formula; space group; case; method; remark; result
NdSbTe; P4/nmm, #129; (001) slab, d_slab = 9.2 Å; DFT-PBEsol; -; maximum local spin moment 2.983 μ_B
Zn5SSe3Te; R3m; (11-20) surface, 8.0 Å film; DFT-HSE06; -; ionization energy 6.11 eV
hafnium tungsten nitride (HfWN); P3m1, #156; -; DFT-PBEsol; -; ΔEf -0.78 eV atom⁻¹
Sc-Ir-Pt compound Sc6Ir5Pt; Cmmm, #65; neutral vacancy on the Ir sublattice (site 2 of 3), pure-element reservoirs, 36-atom supercell; BEEF-vdW; doubtful: it includes the strain energy of another functional's geometry; formation energy 2.01 eV
SrSbO2Cl; P21/m; (010) surface, 12.5 Å film; DFT-HSE06; -; ionization energy 5.94 eV
Nb-Cr-Pd compound NbCr2Pd9; P4/mmm, #123; neutral vacancy on the Pd sublattice (site 3 of 4), pure-element reservoirs, 48-atom supercell; SevenNet-0 (machine-learned potential); -; formation energy 1.29 eV
RuCu3Al4; P4/mmm; neutral Cu vacancy (site 2 of 3), 32-atom cell; DFT-r2SCAN; -; "mean outward displacement of first-shell atoms from the defect site -0.112 angstrom; maximum host-atom displacement 0.116 angstrom"
Mn6Ge2P; P-62m, #189; (10-10) slab, d_slab = 10.9 Å; r2SCAN+rVV10; -; net magnetization 2.14 μ_B/atom
ordered Mg0.5Cd0.5Te; Pmn21, #31; (110) slab, d_slab = 11.9 Å; DFT-r2SCAN; -; surface energy per unit area 0.29 J m⁻²
Ca2RuAgO6; R3; neutral Ca vacancy (site 2 of 2), 40-atom cell; DFT-r2SCAN; -; net μ_spin per cell 2 μ_B
ordered Cd0.4Zn0.6S; C2, #5; (100) slab, d_slab = 4.4 Å; PBEsol+D3(BJ); -; calculated Eg^dir 1.598 eV
Sr-Pd-In compound SrPdIn; P-62m, #189; (10-10) slab, d_slab = 19.6 Å; HISS; doubtful: it includes the strain energy of another functional's geometry; surface energy per unit area 0.74 J m⁻²
PaCl4; I41/amd; (001) surface, 7.5 Å film; DFT-PBEsol; -; surface energy per unit area 0.12 J m⁻²
YAgS2; C2/m; (001) surface, 12.2 Å film; TASK; -; electron affinity (EA) 3.54 eV
MgZn2Ga2O6; Cm; -; DFT (LDA); -; average volume per atom 10.8 Å³ per atom
Fe-Rh-Pt compound Fe4RhPt; F-43m, #216; -; DFT-HSE06; -; "average DOS within approximately ±0.4 eV of the Fermi level 0.449 states/eV per atom; spin polarization near the Fermi level -54.95 %; maximum local spin moment 3.128 μ_B"